Simulation summary

Compound; Case; Functional; min. d(As–Cu), adsorbate As to surface Cu [Å]
As(NMe2)3 adsorbed on bare Cu(111); coverage 1.14 per nm², intact; rev-vdW-DF2; 2.40